{"compound": "C2N2Te3", "space_group": "Pnma, #62", "method": "r2SCAN+D4", "remark": "doubtful: it includes the strain energy of another functional's geometry", "formation energy from the elements [eV atom⁻¹]": 0.48}
{"compound": "ordered ScTa0.5Nb0.5O4", "space_group": "Pnc2, #30", "system": "-1.2% biaxial strain in the (001) plane", "method": "DFT-HSE06", "calculated E_g^dir [eV]": 4.703}